Calculated properties

formula & space group & case & theory & remark & result \\
\hline
TiW2 & Cmmm & -0.75% biaxial strain in the (001) plane & revPBE & - & cell volume per atom 16.2 Å^3/atom \\
ZnSnO3 (zinc tin trioxide) & Pca21, no. 29 & - & MACE-MPA-0 (machine-learned potential) & without LO-TO splitting & highest-frequency Γ mode without LO–TO splitting 647 cm^-1 \\
CoNiGe2 & Pmc21 & +1% uniaxial strain along [010], other dimensions held & MACE-MPA-0 (machine-learned potential) & - & strain energy 0.727 meV per atom; uniaxial stress (+ tensile, − compressive) 1.730 GPa \\
ZrSnO4 & Pnc2, no. 30 & - & r²SCAN & - & calculated band-gap energy 3.78 eV \\
Nb2S5 & C2, no. 5 & - & MACE-MPA-0 (machine-learned potential) & doubtful: the cell is unstable against strain in DFT & G_VRH 9.46 GPa; Young's modulus (Voigt–Reuss–Hill average) 23.79 GPa; Poisson's ratio (Hill) 0.258; longitudinal acoustic velocity (polycrystalline average) 3.086 km s⁻¹; transverse elastic wave velocity in the polycrystal 1.764 km s⁻¹; ΘD (elastic) 194.5 K \\
LiAgGa2S4 & I-42m & - & PBEsol & - & E_form -0.77 eV/atom \\
Hf2S2SeTe & P3m1, no. 156 & - & PBE+D3(BJ) & - & lattice constant a 3.679 angstrom; c lattice constant 12.20 angstrom; mass density 7.287 g/cm³; mean distance to the closest neighbouring atom 2.633 angstrom \\
K2FI & P4/mmm & at 1 GPa & PET-OMat-S (machine-learned potential) & - & cell volume per atom 28.0 Å^3/atom \\
YSbTe4 & P-6m2 & at 3 GPa & PBE & - & ΔV/V -8.291 % \\
ZnGeSi2N4 & I-4, no. 82 & under an applied pressure of 3 GPa & PBEsol & - & ΔV/V -1.641 % \\
YIn2GaN4 & Cm & - & PET-MAD-S 1.6+D3(BJ) (machine-learned potential) & - & cell volume per atom 15.0 Å^3/atom \\
Mg3CdO4 & Pm-3m, no. 221 & - & PBEsol & - & lattice constant a 4.395 angstrom; mass density 4.875 g/cm³; mean distance to the closest neighbouring atom 2.198 angstrom; min. O–1NN distance 2.198 angstrom; maximum first-shell O–neighbour separation r_max 2.198 angstrom \\